Simulation summary

We ran vdW-DF-C09 on C substituting for Si in 1T-SiTe2 [P-3m1] (1 in 9) and found that its density of electronic states g(E) within roughly 0.4 eV on either side of the Fermi level is 0.440 states/eV per atom.

When Fe_Mo (next to 2 S and 4 Se) in a sheet of NbMo3S4Se4 (x_Fe = 11.1%) is calculated with r²SCAN, the density of electronic states g(E) within roughly 0.4 eV on either side of the Fermi level is 0.198 states/eV per atom.

We ran HISS on neutral Pt_i in Pt5B2 [P-1] (supercell size: 28 atoms) and found that its density of electronic states g(E) within roughly 0.4 eV on either side of the Fermi level is 0.306 states/eV per atom.

When Na_Al (site 2 of 2) in D022 NbAl3 (x_Na = 6.67%) is calculated with WC, the density of electronic states g(E) within roughly 0.4 eV on either side of the Fermi level is 0.373 states/eV per atom.

We ran GGA-PBEsol on YRhAuAg [Pmmm] (remark: doubtful) and found that its density of electronic states g(E) within roughly 0.4 eV on either side of the Fermi level is 0.193 states/eV per atom.

When Cu2O [P43212] is calculated with WC, the density of electronic states g(E) within roughly 0.4 eV on either side of the Fermi level is 0.080 states/eV per atom.

We ran HSE on ZnV2O4 [Fd-3m] (remark: not the ground state) and found that its density of electronic states g(E) within roughly 0.4 eV on either side of the Fermi level is 0.005 states/eV per atom and its maximum spin magnetic moment on a single atom is 1.659 μB. In experiments on it, the ordered moment is 0.8 μB (for V).

When Al_Fe (16-fold site) in HfFe5 [F-43m] (substituted fraction x = 1/20) is calculated with r²SCAN, the density of electronic states g(E) within roughly 0.4 eV on either side of the Fermi level is 0.443 states/eV per atom, the spin polarisation of the electronic states near the Fermi level is -10.78 %, the cell spin magnetic moment is 42.6 μB and the maximum spin magnetic moment on a single atom is 3.025 μB.

We ran GGA-PBEsol on neutral v_Sn (next to 2 Au, 3 Cu, 1 In and 3 Sn) in Au2Cu3InSn6 [Cm] (supercell size: 36 atoms) and found that its density of electronic states g(E) within roughly 0.4 eV on either side of the Fermi level is 0.388 states/eV per atom.

We ran GGA-PBEsol on neutral v_Ca in Ca2Ga7Ge [P-4m2] (supercell size: 30 atoms) and found that its density of electronic states g(E) within roughly 0.4 eV on either side of the Fermi level is 0.271 states/eV per atom.

We ran HSE12 on TiTa2NbC4 [P4/mmm] and found that its density of electronic states g(E) within roughly 0.4 eV on either side of the Fermi level is 0.244 states/eV per atom.

When neutral Ga_Au in Ca3Au2Ga7 [C2/m] (supercell size: 36 atoms) is calculated with HSE12s, the density of electronic states g(E) within roughly 0.4 eV on either side of the Fermi level is 0.283 states/eV per atom.